Computed values

crystal, symmetry, case, functional, result, experiment
tetragonal ScTi2Co3, "P4/mmm, tetragonal", -, r²SCAN, bulk modulus B0 141 GPa, -
rhombohedral Zr2MnFe3, "R-3m, rhombohedral", (11-26) slab, r²SCAN, surface energy per unit area 2.41 J m-2, -
hexagonal Nb2Ni3Ge, "P63/mmc, hexagonal", -, r²SCAN, largest atomic magnetic moment 0.59 μB; volume magnetization μ0M 0.45 T; Fermi-level spin polarization magnitude 9 %; E(lowest non-FM order) − E(FM) 32 meV per magnetic atom, -
rock-salt strontium monoxide, -, -, AFQMC on cohesion (with the RPA's size correction), auxiliary-field QMC cohesive energy E_coh 5.21 eV/atom; relative correlation contribution to the cohesive energy 36 %, "cohesive energy 1002 kJ/mol, or 5.193 eV per atom (heats of formation)"